Calculated properties

When CaSnP2S6 (P21) is calculated with r²SCAN+rVV10, the ρ_calc is 3.09 g/cm³, the energy above the convex hull of competing phases is 6 meV per atom and the atomization energy per atom is 3.96 eV/atom.

When LaLuW2N6 (Pc) is calculated with r²SCAN+rVV10, the ρ_calc is 10.37 g/cm³, the energy above the convex hull of competing phases is 29 meV per atom and the atomization energy per atom is 6.67 eV/atom.

When YNi3Zn2 (P6/mmm) is calculated with r²SCAN+rVV10, the ρ_calc is 7.71 g/cm³, the atomization energy per atom is 4.11 eV/atom and the total DOS at the Fermi energy is 0.508 per eV per atom.

We ran r²SCAN on Na2PtH3 (Immm) and found that its ρ_calc is 5.36 g/cm³, its atomization energy per atom is 2.87 eV/atom and its total DOS at the Fermi energy is 0.099 per eV per atom.

We ran r²SCAN on La3Te4 (I-43d) and found that its ρ_calc is 6.71 g/cm³, its energy above the convex hull of competing phases is 15 meV per atom, its atomization energy per atom is 4.84 eV/atom and its total DOS at the Fermi energy is 0.93 per eV per atom.

We ran r²SCAN on HfMo2Al (Fm-3m) and found that its ρ_calc is 9.90 g/cm³, its atomization energy per atom is 5.21 eV/atom and its total DOS at the Fermi energy is 1.264 per eV per atom.

When CaMg2NiIn2 (Cmcm) is calculated with r²SCAN, the ρ_calc is 4.66 g/cm³, the energy above the convex hull of competing phases is 80 meV per atom, the atomization energy per atom is 2.77 eV/atom and the total DOS at the Fermi energy is 0.50 per eV per atom.

When MoRh2Zn (P4/mmm) is calculated with r²SCAN, the ρ_calc is 10.94 g/cm³, the energy above the convex hull of competing phases is -8 meV per atom, the atomization energy per atom is 4.84 eV/atom and the total DOS at the Fermi energy is 0.55 per eV per atom.

We ran r²SCAN on PdIn2Te3 (R-3m) and found that its ρ_calc is 7.31 g/cm³, its energy above the convex hull of competing phases is 155 meV per atom, its atomization energy per atom is 2.92 eV/atom and its total DOS at the Fermi energy is 0.50 per eV per atom.

We ran r²SCAN+rVV10 on simple cubic Bi and found that its ρ_calc is 10.26 g/cm³, its atomization energy per atom is 2.49 eV/atom and its total DOS at the Fermi energy is 0.525 per eV per atom. In experiments on Bi (R-3m), the density is 9747 kg/m³ (293 K). In experiments on Bi (rhombohedral, R-3m), the cohesive energy is 2.18 eV per atom.

We ran r²SCAN+rVV10 on cubic Rb2TiF6 (Fm-3m) and found that its ρ_calc is 3.66 g/cm³, its energy above the convex hull of competing phases is 28 meV per atom and its atomization energy per atom is 4.88 eV/atom. When Rb2TiF6 (P-3m1) is measured, the density is 3.6 g/cm³.

We ran r²SCAN+rVV10 on Ca4IrN3 (P21/m) and found that its ρ_calc is 4.61 g/cm³, its energy above the convex hull of competing phases is 19 meV per atom, its atomization energy per atom is 4.75 eV/atom and its total DOS at the Fermi energy is 0.10 per eV per atom.

When Sr2HfTiO6 (P21/c) is calculated with r²SCAN, the ρ_calc is 6.46 g/cm³, the energy above the convex hull of competing phases is 12 meV per atom and the atomization energy per atom is 6.71 eV/atom.

We ran r²SCAN+rVV10 on RbTh2Se6 (Immm) and found that its ρ_calc is 6.42 g/cm³, its energy above the convex hull of competing phases is -31 meV per atom, its atomization energy per atom is 5.00 eV/atom and its total DOS at the Fermi energy is 0.08 per eV per atom.

When Bi2ZnPdO6 (P21/c) is calculated with PBEsol, the ρ_calc is 9.28 g/cm³.

When Sr6MgCd (P4/mmm) is calculated with r²SCAN, the ρ_calc is 3.02 g/cm³, the energy above the convex hull of competing phases is 20 meV per atom, the atomization energy per atom is 1.79 eV/atom and the total DOS at the Fermi energy is 0.96 per eV per atom.

When TlReO4 (P213) is calculated with r²SCAN, the ρ_calc is 6.61 g/cm³, the energy above the convex hull of competing phases is 19 meV per atom and the atomization energy per atom is 5.14 eV/atom. When TlReO4 (phase not stated) is measured, the density is 6.89 g/cm³.

When K2Sc2As2O7 (P-3m1) is calculated with r²SCAN+rVV10, the ρ_calc is 2.88 g/cm³, the energy above the convex hull of competing phases is 111 meV per atom and the atomization energy per atom is 5.24 eV/atom.

We ran r²SCAN on NaCaP (Amm2) and found that its ρ_calc is 2.21 g/cm³, its energy above the convex hull of competing phases is 38 meV per atom and its atomization energy per atom is 3.14 eV/atom.

We ran r²SCAN on La2Lu3Pd2Ag2 (I4/mmm) and found that its ρ_calc is 9.48 g/cm³, its atomization energy per atom is 4.39 eV/atom and its total DOS at the Fermi energy is 0.782 per eV per atom.

When TlAgF2 (Pmmn) is calculated with r²SCAN, the ρ_calc is 8.56 g/cm³, the energy above the convex hull of competing phases is 61 meV per atom and the atomization energy per atom is 3.17 eV/atom.

When Ti2Mo2SnC3 (P3m1) is calculated with r²SCAN, the ρ_calc is 7.47 g/cm³, the energy above the convex hull of competing phases is 48 meV per atom and the total DOS at the Fermi energy is 0.48 per eV per atom.

When Li2TlAlS4 (I-42m) is calculated with r²SCAN+rVV10, the ρ_calc is 3.66 g/cm³, the energy above the convex hull of competing phases is 2 meV per atom and the atomization energy per atom is 3.81 eV/atom.

When BiAs (Fm-3m) is calculated with r²SCAN+rVV10, the ρ_calc is 8.90 g/cm³, the energy above the convex hull of competing phases is 51 meV per atom, the atomization energy per atom is 2.80 eV/atom and the total DOS at the Fermi energy is 0.04 per eV per atom.